Simulation summary

## monoclinic Ge₃Pb₃C₂ in Cm
GGA-PBEsol results
lowest optical phonon at the zone centre (negative if imaginary): 38.68 cm⁻¹